DFT results

| Formula | Space group | Method | Energy of mixing from GeSiO4 and SnSiO4 in the C2 structure [meV/atom] | Highest zone-centre vibration of the computed cell [cm⁻¹] |
|---|---|---|---|---|
| SnGeSi2O8 | P1 | PBE | -5.638 | 1054 |